Simulation summary

We ran r2SCAN meta-GGA on Sr₃NF₃ in No. 221 and found that its per-axis rms displacement of Sr atoms from equilibrium at 0 K is 0.042 Å, its per-axis rms displacement of N atoms from equilibrium at 0 K is 0.060 Å and its per-axis rms displacement of F atoms from equilibrium at 0 K is 0.071 Å.
When CrIr₃ in No. 221 is calculated with r2SCAN meta-GGA, the per-axis rms displacement of Cr atoms from equilibrium at 0 K is 0.038 Å and the per-axis rms displacement of Ir atoms from equilibrium at 0 K is 0.025 Å.
When K₂Pb(OH)₆ in No. 148 is calculated with r2SCAN meta-GGA, the per-axis rms displacement of K atoms from equilibrium at 0 K is 0.064 Å, the per-axis rms displacement of Pb atoms from equilibrium at 0 K is 0.034 Å, the per-axis rms displacement of O atoms from equilibrium at 0 K is 0.069 Å and the per-axis rms displacement of H atoms from equilibrium at 0 K is 0.132 Å.
When Ni₂₀Ga₃B₆ in No. 225 is calculated with r2SCAN meta-GGA, the per-axis rms displacement of Ni atoms from equilibrium at 0 K is 0.039 Å, the per-axis rms displacement of Ga atoms from equilibrium at 0 K is 0.042 Å and the per-axis rms displacement of B atoms from equilibrium at 0 K is 0.057 Å.
We ran r2SCAN+rVV10 on K₄ZnAs₂ in No. 166 and found that its per-axis rms displacement of K atoms from equilibrium at 0 K is 0.071 Å, its per-axis rms displacement of Zn atoms from equilibrium at 0 K is 0.053 Å and its per-axis rms displacement of As atoms from equilibrium at 0 K is 0.054 Å.
We ran r2SCAN meta-GGA on RuGa₂ in No. 70 and found that its per-axis rms displacement of Ru atoms from equilibrium at 0 K is 0.032 Å and its per-axis rms displacement of Ga atoms from equilibrium at 0 K is 0.039 Å.
We ran r2SCAN meta-GGA on MnZrSe₃ in No. 12 and found that its per-axis rms displacement of Mn atoms from equilibrium at 0 K is 0.056 Å, its per-axis rms displacement of Zr atoms from equilibrium at 0 K is 0.044 Å and its per-axis rms displacement of Se atoms from equilibrium at 0 K is 0.046 Å.
When β-CoB₄O₇ is calculated with r2SCAN+U, the per-axis rms displacement of Co atoms from equilibrium at 0 K is 0.040 Å, the per-axis rms displacement of B atoms from equilibrium at 0 K is 0.048 Å and the per-axis rms displacement of O atoms from equilibrium at 0 K is 0.047 Å.
We ran r2SCAN meta-GGA on SrMgH₄ in No. 36 and found that its per-axis rms displacement of Sr atoms from equilibrium at 0 K is 0.047 Å, its per-axis rms displacement of Mg atoms from equilibrium at 0 K is 0.058 Å and its per-axis rms displacement of H atoms from equilibrium at 0 K is 0.147 Å.
When C14 MoBe2 in P63/mmc is calculated with r2SCAN meta-GGA, the per-axis rms displacement of Mo atoms from equilibrium at 0 K is 0.030 Å and the per-axis rms displacement of Be atoms from equilibrium at 0 K is 0.062 Å.
When Zr₃SnO₈ in No. 215 is calculated with r2SCAN meta-GGA, the per-axis rms displacement of Zr atoms from equilibrium at 0 K is 0.033 Å, the per-axis rms displacement of Sn atoms from equilibrium at 0 K is 0.032 Å and the per-axis rms displacement of O atoms from equilibrium at 0 K is 0.055 Å.
When RbLi6(BO3)2F in Pnma is calculated with r2SCAN meta-GGA, the per-axis rms displacement of Rb atoms from equilibrium at 0 K is 0.055 Å, the per-axis rms displacement of Li atoms from equilibrium at 0 K is 0.080 Å, the per-axis rms displacement of B atoms from equilibrium at 0 K is 0.054 Å, the per-axis rms displacement of O atoms from equilibrium at 0 K is 0.061 Å and the per-axis rms displacement of F atoms from equilibrium at 0 K is 0.075 Å.
When SrAlON in No. 29 is calculated with r2SCAN meta-GGA, the per-axis rms displacement of Sr atoms from equilibrium at 0 K is 0.043 Å, the per-axis rms displacement of Al atoms from equilibrium at 0 K is 0.043 Å, the per-axis rms displacement of O atoms from equilibrium at 0 K is 0.063 Å and the per-axis rms displacement of N atoms from equilibrium at 0 K is 0.054 Å.
We ran r2SCAN+rVV10 on CdSe in R3m and found that its per-axis rms displacement of Cd atoms from equilibrium at 0 K is 0.048 Å and its per-axis rms displacement of Se atoms from equilibrium at 0 K is 0.046 Å.
We ran r2SCAN meta-GGA on Fe₉Co₇ in No. 221 and found that its per-axis rms displacement of Fe atoms from equilibrium at 0 K is 0.037 Å and its per-axis rms displacement of Co atoms from equilibrium at 0 K is 0.037 Å.
We ran r2SCAN+U on Na2MnCl4 in Pbam and found that its per-axis rms displacement of Na atoms from equilibrium at 0 K is 0.078 Å, its per-axis rms displacement of Mn atoms from equilibrium at 0 K is 0.053 Å and its per-axis rms displacement of Cl atoms from equilibrium at 0 K is 0.061 Å.
When CuMg₂O₃ in No. 12 is calculated with r2SCAN meta-GGA, the per-axis rms displacement of Cu atoms from equilibrium at 0 K is 0.039 Å, the per-axis rms displacement of Mg atoms from equilibrium at 0 K is 0.048 Å and the per-axis rms displacement of O atoms from equilibrium at 0 K is 0.053 Å.
When CrRhGeO₆ in No. 102 is calculated with r2SCAN+U, the per-axis rms displacement of Cr atoms from equilibrium at 0 K is 0.034 Å, the per-axis rms displacement of Rh atoms from equilibrium at 0 K is 0.027 Å, the per-axis rms displacement of Ge atoms from equilibrium at 0 K is 0.033 Å and the per-axis rms displacement of O atoms from equilibrium at 0 K is 0.050 Å.
We ran r2SCAN meta-GGA on GaAl₇N₈ in No. 8 and found that its per-axis rms displacement of Ga atoms from equilibrium at 0 K is 0.034 Å, its per-axis rms displacement of Al atoms from equilibrium at 0 K is 0.042 Å and its per-axis rms displacement of N atoms from equilibrium at 0 K is 0.048 Å.
When Ag4SiO4 in P42/n is calculated with r2SCAN meta-GGA, the per-axis rms displacement of Ag atoms from equilibrium at 0 K is 0.048 Å, the per-axis rms displacement of Si atoms from equilibrium at 0 K is 0.045 Å and the per-axis rms displacement of O atoms from equilibrium at 0 K is 0.060 Å.
We ran r2SCAN+rVV10 on CuAuIn₂Te₄ in No. 121 and found that its per-axis rms displacement of Cu atoms from equilibrium at 0 K is 0.054 Å, its per-axis rms displacement of Au atoms from equilibrium at 0 K is 0.051 Å, its per-axis rms displacement of In atoms from equilibrium at 0 K is 0.044 Å and its per-axis rms displacement of Te atoms from equilibrium at 0 K is 0.041 Å.
When RuBi₄I₂ in No. 87 is calculated with r2SCAN+rVV10, the per-axis rms displacement of Ru atoms from equilibrium at 0 K is 0.036 Å, the per-axis rms displacement of Bi atoms from equilibrium at 0 K is 0.037 Å and the per-axis rms displacement of I atoms from equilibrium at 0 K is 0.053 Å.
When CaMg2WN4 in Pmn21 is calculated with r2SCAN meta-GGA, the per-axis rms displacement of Ca atoms from equilibrium at 0 K is 0.048 Å, the per-axis rms displacement of Mg atoms from equilibrium at 0 K is 0.051 Å, the per-axis rms displacement of W atoms from equilibrium at 0 K is 0.027 Å and the per-axis rms displacement of N atoms from equilibrium at 0 K is 0.055 Å.
We ran r2SCAN meta-GGA on Y₃AlO₆ in No. 36 and found that its per-axis rms displacement of Y atoms from equilibrium at 0 K is 0.034 Å, its per-axis rms displacement of Al atoms from equilibrium at 0 K is 0.043 Å and its per-axis rms displacement of O atoms from equilibrium at 0 K is 0.054 Å.
When FeScIrO₆ in No. 163 is calculated with r2SCAN+U, the per-axis rms displacement of Fe atoms from equilibrium at 0 K is 0.042 Å, the per-axis rms displacement of Sc atoms from equilibrium at 0 K is 0.043 Å, the per-axis rms displacement of Ir atoms from equilibrium at 0 K is 0.025 Å and the per-axis rms displacement of O atoms from equilibrium at 0 K is 0.053 Å.
We ran r2SCAN meta-GGA on Mg₄AgZn in No. 97 and found that its per-axis rms displacement of Mg atoms from equilibrium at 0 K is 0.066 Å, its per-axis rms displacement of Ag atoms from equilibrium at 0 K is 0.043 Å and its per-axis rms displacement of Zn atoms from equilibrium at 0 K is 0.049 Å.
When NdGa₂Al₂ in No. 139 is calculated with r2SCAN meta-GGA, the per-axis rms displacement of Nd atoms from equilibrium at 0 K is 0.037 Å, the per-axis rms displacement of Ga atoms from equilibrium at 0 K is 0.044 Å and the per-axis rms displacement of Al atoms from equilibrium at 0 K is 0.056 Å.
When CaTaSbO₆ in No. 163 is calculated with r2SCAN meta-GGA, the per-axis rms displacement of Ca atoms from equilibrium at 0 K is 0.049 Å, the per-axis rms displacement of Ta atoms from equilibrium at 0 K is 0.030 Å, the per-axis rms displacement of Sb atoms from equilibrium at 0 K is 0.031 Å and the per-axis rms displacement of O atoms from equilibrium at 0 K is 0.055 Å.
We ran r2SCAN+U on orthorhombic YMnO₃ in No. 62 and found that its per-axis rms displacement of Y atoms from equilibrium at 0 K is 0.036 Å, its per-axis rms displacement of Mn atoms from equilibrium at 0 K is 0.037 Å and its per-axis rms displacement of O atoms from equilibrium at 0 K is 0.055 Å.
We ran r2SCAN meta-GGA on Nd₂RhSi₃ in No. 191 and found that its per-axis rms displacement of Nd atoms from equilibrium at 0 K is 0.035 Å, its per-axis rms displacement of Rh atoms from equilibrium at 0 K is 0.037 Å and its per-axis rms displacement of Si atoms from equilibrium at 0 K is 0.049 Å.
When NaSm₂IrO₆ in No. 14 is calculated with r2SCAN meta-GGA, the per-axis rms displacement of Na atoms from equilibrium at 0 K is 0.055 Å, the per-axis rms displacement of Sm atoms from equilibrium at 0 K is 0.033 Å, the per-axis rms displacement of Ir atoms from equilibrium at 0 K is 0.026 Å and the per-axis rms displacement of O atoms from equilibrium at 0 K is 0.057 Å.
We ran r2SCAN meta-GGA on α-HfF₄ and found that its per-axis rms displacement of Hf atoms from equilibrium at 0 K is 0.027 Å and its per-axis rms displacement of F atoms from equilibrium at 0 K is 0.058 Å.